Calculated properties

Compound, Method, Remark, Static dielectric constant
a-Ge17As7Se76, r2SCAN meta-GGA, a learned potential made the glass, 7.958
amorphous 37In2O3–42.5SnO2–20.5SiO2 (mol%), r2SCAN meta-GGA, a learned potential made the glass, 13.528
amorphous 83SiO2–17P2O5 (mol%), r2SCAN meta-GGA, a learned potential made the glass, 4.251
amorphous Ge22In14Te64, r2SCAN meta-GGA, a learned potential made the glass, 27.011
a-As29Se53Te18, r2SCAN meta-GGA, a learned potential made the glass, 15.165
amorphous 45.8TiO2–33.7ZrO2–12.7Y2O3–7.8Lu2O3 (mol%), r2SCAN meta-GGA, a learned potential made the glass, 25.030
a-Ge35Te34Se31, r2SCAN meta-GGA, a learned potential made the glass, 18.679
a-Si39Se50Te11, r2SCAN meta-GGA, a learned potential made the glass, 7.253